First-principles data

With GGA-PBEsol, we obtain for the band of the O-H stretch of OH bonded to Si (one mode per cell) at the reacting site after the step Sn-O-H* + HfCl4 → Sn-O-HfCl3* + HCl (earlier: SnCl4 binds at O-H and loses Cl as HCl, then H2O replaces the grafted group's Cl with OH, releasing HCl (three times)) on α-cristobalite SiO2(101) surface with 4.9 single silanol groups per nm² (supercell cross-section 1.6 nm²) (remark: such values missed their lab check in r2SCAN+rVV10; the product may have lower forms) a vibrational frequency in the harmonic approximation of 3641 cm-1.
With r2SCAN+rVV10, we obtain for a loss peak (mostly the Si-H stretch of SiH bonded to three Si) in the infrared difference spectrum (after less before, reacting groups only, field normal to the surface, 20 cm-1 line width) of the step SiH3CH3(g) → SiH3* + CH3* (at two bonded surface atoms (bare Si and bare Si)) on otherwise H-covered Si(110) (1.3 nm² cell) (remark: the product may have lower forms) a vibrational frequency in the harmonic approximation of 2157 cm-1.
With rev-vdW-DF2, we obtain for the band of the scissor of NH2 bonded to Si (mixed with the scissor of NH2 bonded to Hf; 3 modes per cell) at the reacting site before the step N-H* + N-Hf(NH2)3* → (N)2Hf(NH2)2* + NH3 (earlier: HfCl4 binds at N-H and loses Cl as HCl, then NH3 replaces the grafted group's Cl with NH2, releasing HCl (three times)) on β-Si3N4(0001) with 6.0 NH2 and 6.0 NH per nm² (1.5 nm² cell) (remark: such values missed their lab check in r2SCAN+rVV10) an intensity-weighted band centre (harmonic) of 1532 cm-1.